Calculations on an O atom (bonded to N, and to Cu of the surface; one of 2 alike) of intact adsorbed NO2 on adsorbate-free Cu (111) facet (surface concentration Γ = 1.14 nm⁻²) with r2SCAN+rVV10 yield an internuclear distance of the oxygen-nitrogen bond of 1.25 Å, an O(adsorbate)-Cu(surface) bond distance of 1.99 Å and a vertical position with respect to the top non-H surface atom prior to adsorption of 2.1 Å.
Calculations on an O atom (bonded to N, and to W of the surface) of intact adsorbed NO on bare W(110) (coverage 0.88 per nm²) with r2SCAN+rVV10 (remark: at best metastable, as a reacted form is lower) yield an internuclear distance of the oxygen-nitrogen bond of 1.44 Å, an O(adsorbate)-W(surface) bond distance of 1.96 Å and a vertical position with respect to the top non-H surface atom prior to adsorption of 2.0 Å.